Computed values

formula	symmetry	functional	remark	E_form [eV/atom]	experiment
NaBaAs	P4/nmm, tetragonal	DFT (PBEsol)	-	-0.85	-
AgAlSe2 (silver aluminum selenide)	P-4m2, tetragonal	hybrid DFT (HSE06)	-	-0.73	-
BiAs3S6	Pmc21, orthorhombic	vdW-DF-cx	doubtful: it includes the strain energy of another functional's geometry	-0.26	-
Sc3S2	R-3m, rhombohedral	hybrid DFT (HSE06)	-	-1.65	-
Mg2BeZn3Te6	P3m1, trigonal	r2SCAN+SOC	-	-0.66	-
YCu5Sb	P4/mmm	DFT (r2SCAN)	doubtful: it relaxed to a cell whose proportions differ from the given one's by over 8%	0.15	-
Sr2Ag4Ga2SnSi	C2, monoclinic	rev-vdW-DF2	doubtful: it includes the strain energy of another functional's geometry	-0.30	-
Be2Hg4Se5Te	P3m1, trigonal	DFT (PBEsol)	-	-0.23	-
TiSi3C4	Pmm2, orthorhombic	AM05	-	-0.10	-
Sr2AlFeO6	Fm-3m	DFT (PBEsol)	not the ground state	-2.46	-
CsLiSnS2	C2/m, monoclinic	DFT (PBEsol)	-	-1.01	-
ordered Mg0.75Zn0.25O	P-43m, cubic	SevenNet-0 (machine-learned potential)	-	-2.35	-
Ti2SnN	R3m, rhombohedral	r2SCAN+D3(BJ)	-	-1.21	-
InGa5B2As8	R3m	DFT (PBEsol)	-	-0.05	-
NiAgCu3	R3m, rhombohedral	vdW-DF-C09	doubtful: it includes the strain energy of another functional's geometry	0.14	-
SnTi2Se6	C2/m, monoclinic	revTPSS	doubtful: it includes the strain energy of another functional's geometry	-0.89	-
FeIr3	P2/m, monoclinic	DFT-LDA	doubtful: it includes the strain energy of another functional's geometry	-0.01	-
Hf3TaC4	I4/mmm	DFT (r2SCAN)	-	-1.07	-
TiPdSi	P-62m, hexagonal	DFT (r2SCAN)	-	-0.84	-
InGa2	R-3m	RPA@r2SCAN	-	0.14	-
BaSr3Cu4Sb4	C2/m	DFT-LDA	doubtful: it includes the strain energy of another functional's geometry	-0.70	-
ScGaAl2N4	Pmm2, orthorhombic	RPA@r2SCAN	-	-1.31	-
Zr2Sn2PtS10	P-3m1, trigonal	rVV10	-	-0.97	-
Cu3Sn2Pb	R32, rhombohedral	DFT (r2SCAN)	-	0.06	-
Ti6CuTe2	P-62m, hexagonal	hybrid DFT (HSE06)	-	-0.40	-
Co5As	Cmmm, orthorhombic	hybrid DFT (HSE06)	doubtful: the cell isn't fully relaxed	-0.11	-
RbVBr6	C2/m, monoclinic	DFT-LDA	-	-1.29	-
K2SO4 (potassium sulfate)	I4/mmm, tetragonal	MACE-MPA-0 (machine-learned potential)	doubtful: it relaxed to a cell whose proportions differ from the given one's by over 8%	-1.18	K2SO4 (Pnma): formation enthalpy -1431 kJ/mol (298 K)
LiYAuAl	F-43m	SCAN	-	-0.82	-
ordered ZnS0.625Te0.375	P3m1, trigonal	DFT (r2SCAN)	-	-0.76	-
chalcopyrite ZnGeAs2	I-42d	PBEsol+D3(BJ)	-	-0.04	formation enthalpy -0.19 eV/atom
Sr2RhGa	R3m, rhombohedral	DFT (PBEsol)	-	-0.46	-